ZnCu6 (R-3, no. 148) by DFT-PBEsol -> incompressibility 160 GPa
CoInSb (F-43m, no. 216), cobalt-site nickel, 1 in 8 by DFT-PBEsol -> substitution energy -0.53 eV
Mg3Ca4H14 (P31m, no. 157) by DFT-HSE06 -> theoretical widest DOS gap near the Fermi level E_F 4.211 eV, theoretical energy gap between occupied and unoccupied states 4.211 eV
Ba3Sr5Mg (Imm2) by rev-vdW-DF2 (remark: doubtful: it includes the strain energy of another functional's geometry) -> enthalpy of mixing ΔH_mix from the I4/mmm end members Ba8Mg and Sr8Mg 4.735 meV atom⁻¹
Po2Bi2Se (R-3m, no. 166), selenium-site chlorine, 1 in 7 by HSE06+D3(BJ) -> theoretical energy gap between occupied and unoccupied states 0.000 eV
rubidium hexafluorobromate (R-3m, no. 166) by TM (remark: doubtful: the result may owe much to the strain of another method's geometry) -> m_e* 3.62 m_e
Al9MoWTi (Fmm2, no. 42), neutral aluminum monovacancy (next to 8 Al, 2 Mo and 2 W), 36-atom cell, from the pure elements by optB88-vdW (remark: doubtful: it includes the strain energy of another functional's geometry) -> formation energy E_f 0.78 eV
LiZrCu4 (F-43m) by DFT-r2SCAN -> lattice parameter along the a axis 6.921 Å, D_calc 7.058 g/cm3, mean distance to the closest neighbouring atom 2.576 Å, mean interatomic distance between copper and its 6 nearest neighbouring atoms 2.447 Å
ordered Mg0.5Zn2.5Hf2 (P4/mmm, no. 123), (110) surface, 6.9 Å film by DFT-r2SCAN -> surface energy per unit area 1.63 J/m^2
In3La5O (Fmmm, no. 69), indium-site lead (9-fold site), 1 in 12 by r2SCAN+rVV10 -> DOS near E_F (about ±0.4 eV) 0.836 states/eV per atom
Mo6W5Ta (Immm, no. 71), (001) surface, 13.4 Å film by DFT-HSE06 (remark: doubtful: it includes the strain energy of another functional's geometry) -> surface energy per unit area 3.52 J/m^2
ZnLiNaO2 (C2/m, no. 12), (100) surface, 21.1 Å film by SCAN+rVV10 -> CBM depth below vacuum 2.01 eV